DFT results

crystal & system & theory & remark & change in adsorption energy from the clean surface (positive if weaker) [eV] \\
\hline
atomic N on Cp-precovered Rh(111) (1.9 Cp/nm²) & simulation cell of 1.57 nm² in the surface plane & RPBE//rev-vdW-DF2 & the same calculation in rev-vdW-DF2 missed its lab check on clean surfaces; the clean surface's cell may differ in width & 0.02 \\
Al(CH3)2 adsorbed on Al-terminated θ-CuAl2(001) precovered with 2.2 hfac per nm² & 1.83 nm² cell, hfac: hexafluoroacetylacetonate & r2SCAN+rVV10//rev-vdW-DF2 & the same calculation in rev-vdW-DF2 missed its lab check on clean surfaces; the layer rearranges into a lower form than its reference; the layer has a lower arrangement that the search missed; the search may have missed a lower arrangement of the layer; the clean surface's cell may differ in width & -0.14 \\
chd adsorbed on Mo(110) precovered with 8.0 Cl per nm² & 1.12 nm² cell, chd: 1,3-cyclohexadiene & optB88-vdW//rev-vdW-DF2 & the same calculation in rev-vdW-DF2 missed its lab check on clean surfaces; it binds differently on the clean surface & 1.92 \\
CH$_{2}$OH on MeCp-covered Ru(0001) (MeCp coverage 1.9 nm⁻²) & simulation cell of 1.59 nm² in the surface plane & optB88-vdW//rev-vdW-DF2 & the same calculation in rev-vdW-DF2 missed its lab check on clean surfaces; the clean surface's cell may differ in width & 0.02 \\
RhCl(CO)2 adsorbed on Al/Rh-terminated RhAl(110) precovered with 3.0 CH3CH(CH2)CH3 per nm² & 1.01 nm² cell & rev-vdW-DF2 & this method missed its lab check on clean surfaces; an adsorbed state may be short-lived; it may split as it lands & 0.17 \\
Si3H8 adsorbed on Si-terminated MnP-type RhSi(011) (axes b < a < c) precovered with 7.6 Cl per nm² & 1.58 nm² cell & r2SCAN+rVV10//rev-vdW-DF2 & the same calculation in rev-vdW-DF2 missed its lab check on clean surfaces; an adsorbed state may be short-lived; it may split as it lands; it binds differently on the clean surface & 0.98 \\
SiH$_{3}$N(CH$_{3}$)$_{2}$ on the Si-terminated (110) surface of Mo$_{3}$Si precovered with 5.9 I/nm² & simulation cell of 1.35 nm² in the surface plane & r2SCAN+rVV10//rev-vdW-DF2 & the same calculation in rev-vdW-DF2 missed its lab check on clean surfaces; it binds differently on the clean surface & 2.06 \\
SiH$_{3}$N(CH$_{3}$)$_{2}$ on Ni/Si-terminated NiSi(111) with 6.9 preadsorbed Cl atoms/nm² & simulation cell of 1.16 nm² in the surface plane & r2SCAN+rVV10//rev-vdW-DF2 & the same calculation in rev-vdW-DF2 missed its lab check on clean surfaces; an adsorbed state may be short-lived; it may split as it lands & 0.58 \\
SiHCl$_{2}$ on EtCp-precovered (1.9 nm⁻²) Co/Si-terminated CoSi(100) & simulation cell of 1.56 nm² in the surface plane & RPBE//rev-vdW-DF2 & the same calculation in rev-vdW-DF2 missed its lab check on clean surfaces; the clean surface's cell may differ in width & 0.10 \\
CH$_{3}$OH on Ir(211) in the presence of preadsorbed acac (1.6 ligands/nm²) & 1.82 nm² cell, acac: acetylacetonate & r2SCAN+rVV10//rev-vdW-DF2 & the same calculation in rev-vdW-DF2 missed its lab check on clean surfaces; the layer has a lower arrangement that the search missed; the search may have missed a lower arrangement of the layer; the clean surface's cell may differ in width & -0.18 \\
AlH(CH$_{3}$) on the Al/Sc-terminated (111) surface of Al$_{3}$Sc at an initial CH$_{3}$ coverage of 8.6 nm⁻² & simulation cell of 1.16 nm² in the surface plane & optB88-vdW//rev-vdW-DF2 & the same calculation in rev-vdW-DF2 missed its lab check on clean surfaces; the layer rearranges into a higher form than its reference, and a lower one may exist; an adsorbed state may be short-lived & 1.52 \\
CO$_{2}$* on CO-precovered Ni-terminated δ-Ni$_{2}$Si(100) (cell axes ordered b < a < c, 5.7 CO per nm²) & simulation cell of 1.05 nm² in the surface plane & rev-vdW-DF2 & this method missed its lab check on clean surfaces; it binds differently on the clean surface & 0.17 \\
SiH4 adsorbed on Si-terminated CoSi2(111) precovered with 3.4 acac per nm² & 1.49 nm² cell, acac: acetylacetonate & RPBE//rev-vdW-DF2 & the same calculation in rev-vdW-DF2 missed its lab check on clean surfaces; the surface itself rearranges; the layer rearranges into a lower form than its reference; the layer has a lower arrangement that the search missed; the clean surface's cell may differ in width & 0.00 \\
HI adsorbed on the I-precovered (6.4 nm⁻²), Si-terminated (112) surface of tetragonal WSi$_{2}$ & simulation cell of 1.24 nm² in the surface plane & rev-vdW-DF2 & this method missed its lab check on clean surfaces; the surface itself rearranges; an adsorbed state may be short-lived & 0.06 \\
Al(CH$_{3}$)$_{3}$ on F-precovered (17.5 nm⁻²) Al-terminated γ-TiAl(110) & simulation cell of 1.37 nm² in the surface plane & RPBE//rev-vdW-DF2 & the same calculation in rev-vdW-DF2 missed its lab check on clean surfaces; the surface itself rearranges; an adsorbed state may be short-lived; the layer has a lower arrangement that the search missed; the search may have missed a lower arrangement of the layer; may include a further rebuilding of the surface; it binds differently on the clean surface & -0.16 \\
Ni(dmap)2 adsorbed on Al/Ni-terminated NiAl(110) precovered with 7.3 CH3 per nm² & 1.64 nm² cell, dmap: 1-dimethylamino-2-propoxide & RPBE//rev-vdW-DF2 & the same calculation in rev-vdW-DF2 missed its lab check on clean surfaces; it binds differently on the clean surface & 0.66 \\
SiH$_{3}$N(CH$_{3}$)$_{2}$ on the Si-terminated (111) surface of NiSi$_{2}$ precovered with 15.6 Ni/nm² & simulation cell of 1.15 nm² in the surface plane & optB88-vdW//rev-vdW-DF2 & the same calculation in rev-vdW-DF2 missed its lab check on clean surfaces; it binds differently on the clean surface & -1.23 \\
PF$_{3}$ adsorbed on a PtSi(011) slab (axes b < a < c), Si-terminated and precovered with 10.1 Si per nm² & simulation cell of 1.58 nm² in the surface plane & RPBE//rev-vdW-DF2 & the same calculation in rev-vdW-DF2 missed its lab check on clean surfaces; it binds differently on the clean surface & -0.06 \\
Al(C2H5)3 adsorbed on Al-terminated Al3Ta(110) precovered with 7.2 Cl per nm² & 1.4 nm² cell & RPBE//rev-vdW-DF2 & the same calculation in rev-vdW-DF2 missed its lab check on clean surfaces; the surface itself rearranges; the layer rearranges into a lower form than its reference; an adsorbed state may be short-lived; it may split as it lands; may include a further rebuilding of the surface; it binds differently on the clean surface & 0.28 \\
SiH$_{3}$SiHSiH$_{3}$ on the Si-terminated (10$\bar{1}$2) surface of TaSi$_{2}$ precovered with 15.7 F/nm² & simulation cell of 1.53 nm² in the surface plane & rev-vdW-DF2 & this method missed its lab check on clean surfaces; the surface itself rearranges; the layer rearranges into a lower form than its reference; an adsorbate has partly split; an adsorbed state may be short-lived; the search may have missed a lower arrangement of the layer; may include a further rebuilding of the surface & 1.42 \\
Ru(Me-amd)2(CO)2 adsorbed on Al-terminated RuAl(100) precovered with 4.3 C2H5 per nm² & 1.61 nm² cell, Me-amd: N,N'-dimethylacetamidinate & r2SCAN+rVV10//rev-vdW-DF2 & the same calculation in rev-vdW-DF2 missed its lab check on clean surfaces; it binds differently on the clean surface & 1.09 \\